DFT results

- Ca2Pd2In (C2/c): DFT-r2SCAN crystal density 5.90 g/cm3, decomposition energy ΔEd (compound minus competing phases) -34 meV/atom, E_coh 3.72 eV per atom, DOS at the Fermi level 0.28 per eV per atom
- Ba3ZnO (Pm-3m): DFT-r2SCAN total magnetic moment per atom 0.00 Bohr magnetons per atom
- PtTe (R-3m): rev-vdW-DF2 total magnetic moment per atom 0.00 Bohr magnetons per atom
- CrB-type NbB (Cmcm), spin-orbit: if heavy: DFT-r2SCAN minimum over directions of the phonon-limited resistivity ρ at 300 K (r2SCAN, with SOC correction if any) 8.34 μΩ-cm, resistivity anisotropy ρ_max/ρ_min (r2SCAN, with any spin-orbit correction) 1.53, electron-phonon resistivity at 77 K in the Ziman approximation 0.62 μΩ-cm, temperature coefficient of the phonon-limited resistivity at 300 K (r2SCAN, with any spin-orbit correction) 0.455 % per K, Drude relaxation time at 300 K (r2SCAN, with any spin-orbit correction) 21.1 fs, unscreened free-carrier plasma energy (r2SCAN meta-GGA, any SOC correction included) 4.90 eV